First-principles data

Q: What does r²SCAN give for a (11-20) slab of SrMgSe2 in R-3m, rhombohedral (t_film = 10.3 Å)?
A: The EA is 2.34 eV.

Task: estimate the rVV10 result for an ultrathin sheet of WMo4S10 in Cm, monoclinic (2-layer) (remark: doubtful).
Answer: EA 4.49 eV

Task: estimate the TASK result for a (11-20) slab of B8 MgTe (t_film = 10.5 Å).
Answer: EA 2.70 eV

Q: What does PBEsol give for a (0 1 0) slab of YScO4 in Cm, monoclinic (t_film = 3.5 Å)?
A: The EA is 2.02 eV.

Q: What does HSE12 give for a (0 1 0) slab of laurionite-type BaHOCl (t_film = 11.9 Å)?
A: The EA is 0.80 eV.

Q: What does sX-LDA give for a (1 1 0) slab of Rb2PtH6 in Fm-3m, cubic (t_film = 11.9 Å)?
A: The EA is 1.74 eV.

Q: What does LDA give for a (0 0 1) slab of ZnO in Pnma, orthorhombic (t_film = 10.4 Å)?
A: The EA is 4.68 eV.
When ZnO (P63mc) is measured, the electron affinity is 4.17 eV (conduction band minimum relative to vacuum).

Q: What does HSE06 give for a (1 1 0) slab of SrBiF5 in C2/c, monoclinic (t_film = 8.4 Å)?
A: The EA is 1.50 eV.

Q: What does HSE06 give for a (0 0 1) slab of SrHN in Cmcm, orthorhombic (t_film = 13.6 Å)?
A: The EA is 1.07 eV.

Q: What does HISS give for an ultrathin sheet of Sn3GeSSe7 in Cm, monoclinic (1 monolayer) (remark: doubtful)?
A: The EA is 5.29 eV.

Q: What does rVV10 give for an ultrathin sheet of Sb2OSSe in C2/m, monoclinic (1 monolayer)?
A: The EA is 3.67 eV.

Q: What does rev-vdW-DF2 give for a (0 1 0) slab of SnGe4Te5 in Cm, monoclinic (t_film = 4.2 Å)?
A: The EA is 3.99 eV.

Q: What does r²SCAN give for the (010) surface of Cs2NaVO4 in P21/m (12.3 Å film)?
A: The EA is 1.20 eV.

Q: What does r²SCAN give for a (1 1 0) slab of MgZnSe2 in Pna21, orthorhombic (t_film = 10.7 Å)?
A: The EA is 3.38 eV.

Task: estimate the PBEsol result for a (0 0 1) slab of ScSeS in C2/m, monoclinic (t_film = 5.0 Å).
Answer: EA 4.07 eV

Task: estimate the HSE06 result for a (1 1 0) slab of Ca2CdSb2 in Pnma, orthorhombic (t_film = 7.7 Å).
Answer: EA 3.24 eV

Task: estimate the LDA result for a (0 0 1) slab of powellite (CaMoO4) (t_film = 8.5 Å).
Answer: EA 4.44 eV

Q: What does N12 give for a (0 0 1) slab of Pb5SSe4 in I4/m, tetragonal (t_film = 12.1 Å)?
A: The EA is 3.01 eV.

Task: estimate the PBEsol result for a (11-20) slab of SrBeAsH in P3m1, trigonal (t_film = 4.0 Å).
Answer: EA 2.67 eV

Task: estimate the r²SCAN+D4 result for the (11-20) surface of K2Hg2AsSb in P3m1 (4.7 Å film).
Answer: EA 2.22 eV

Task: estimate the r²SCAN result for a (1 0 1) slab of NaAlPo2 in I4/mcm, tetragonal (t_film = 10.7 Å).
Answer: EA 3.29 eV

Q: What does mBEEF give for S on the Se site (SSe) (3-fold site) in a sheet of SbSe2 (1/48 substitution)?
A: The EA is 4.07 eV.

Q: What does r²SCAN give for the (100) surface of Ag2GeS2Se in Cmc21 (5.9 Å film)?
A: The EA is 4.02 eV.

Q: What does rVV10 give for a sheet of ErSeI in Pmmn (2 layers) (remark: not the ground state; doubtful: the cells may be in different spin or electronic states, so their differences needn't come from the stated change)?
A: The EA is 6.18 eV.